Simulation summary

- ScRh2Ga4 (space group R-3m): HSE12s average volume per atom 15.8 Å³ per atom